Calculations on RbBa2LaTe4 [P2/m] with r²SCAN+rVV10 yield a ΔE(VB1–VB2) of 0.00 eV.
With r²SCAN+rVV10, we obtain for monoclinic C18H8F6N2 [P21/c] a ΔE(VB1–VB2) of 0.00 eV.
Calculations on (C4H6O2N2)(C2H2O4)·2H2O [P-1] with r²SCAN+rVV10 yield a ΔE(VB1–VB2) of 0.12 eV.
Calculations on triclinic C32H26O2 [P-1] with r²SCAN+rVV10 yield a ΔE(VB1–VB2) of 0.54 eV.
Calculations on rhombohedral RbTlAl2Cl8 [R-3] with r²SCAN+rVV10 yield a ΔE(VB1–VB2) of 0.31 eV.
With r²SCAN+rVV10, we obtain for monoclinic CsNaAgBr3 [P21/m] a ΔE(VB1–VB2) of 0.00 eV.
Calculations on orthorhombic FrCeCuS3 [Cmcm] with r²SCAN+rVV10 yield a ΔE(VB1–VB2) of 0.00 eV.
With r²SCAN+rVV10, we obtain for C9H14ClNO4S2 [P-1] a ΔE(VB1–VB2) of 0.14 eV.